Simulation summary

compound	system	theory	remark	result
reaction of H3PO4 with TaO(OH)2–OTaO(OH)2 (model compound for Ta2O5) that cleaves the Ta–O linkage in aqueous solution	1 M etchant, 6 more waters treated explicitly, bond from the metal to the incoming group forms first	ωB97M-V/SMD//B3LYP-D4	this method missed its lab check; includes the metal's uptake of water; the metal may hold too few waters; forms with a further bridge, which can be much lower, were left out	relative electronic energy of intermediate 3 (bond intact, new non-water group bound to the metal) vs. separated reactants -169.8 kJ mol⁻¹; Eel(TS4, Ta–O cleavage) − Eel(separated reactants) -162.4 kJ mol⁻¹; product complex (PC) electronic energy relative to infinitely separated reactants -193.0 kJ mol⁻¹
the aqueous cleavage of the Si-O bond of SiF3-OHf(OH)3 (a cluster model of a silicate of Hf) by water	3 further explicit waters, in pure water, associative path	ωB97M-V/SMD//B3LYP-D4	this method missed its lab check; includes the metal's uptake of water; the metal may hold too few waters; forms with a further bridge, which can be much lower, were left out	Eel(INT3, adduct) − Eel(separated reactants) -106.2 kJ mol⁻¹; Eel(TS4, H transfer) − Eel(separated reactants) -96.6 kJ mol⁻¹; electronic energy of the fourth intermediate (an adduct) with respect to the isolated reactants -98.0 kJ mol⁻¹; electronic energy change from the separated reactants to the fifth transition state (silicon–oxygen bond cleavage) -80.6 kJ mol⁻¹; product complex (PC) electronic energy relative to infinitely separated reactants -117.1 kJ mol⁻¹